According to rev-vdW-DF2, ReSnNb2Se8 [Cm, monoclinic] has a density of 6.885 g/cm3, a nearest-neighbor distance averaged over all atoms of 2.585 Å, an a-axis lattice constant of 12.84 Å, a lattice parameter b of 3.428 Å, a unit cell dimension c of 12.51 Å and a cell angle beta (conventional cell) of 100.5 degrees.